Calculations on O vacancy with 2 added H atoms near the amorphous SiO2/amorphous InGaZnO4 interface (0.7 Å into the amorphous InGaZnO4 from interface 2) with r²SCAN (remark: one site in one model; a lower structure may be missing; the passivant doesn't stay bonded at the defect; binding against interstitial H probably comes from the glass's unlike sites, not an attraction; includes a wider rearrangement of the stack; an unsure charge correction; its depth differs with its charge; not checked against measurements) yield an energy gained by binding 2 separate interstitial H atoms from 4.1 Å into a-SiO2 (positive if bound), E_F at the middle of the a-InGaZnO4 band gap of 1.60 eV.